DFT results

When an O atom (bonded to 2 In and 2 Ga; to 1 In and 2 Ga without the defect; 3.60 Å from the defect) at interstitial H (charge -1; as a hydroxyl; nearest metals Zn at 2.6 Å, In at 2.7 Å, In at 2.7 Å, In at 2.7 Å and In at 2.9 Å) in non-crystalline InGaZnO<sub>4</sub> formed by cooling at 270 kelvin per picosecond is calculated with LAK on r2SCAN geometries (remark: such values missed their lab check; a learned potential made the glass; it may ionize in a larger cell; metals trap two of the electrons, and in HSE06 such forms are almost never as stable as charge +1), the ¹⁷O quadrupole coupling C_Q (eQV_zz/h) is 3.02 MHz.